Computed values

rhombohedral TlBiSe₂ (thallium bismuth selenide) (space group R3̄m, #166), (112̄0) face, 6.5 Å thick
functional: DFT-PBEsol
remark: doubtful: it includes the strain energy of another functional's geometry
surface energy per unit area: 0.56 J m⁻²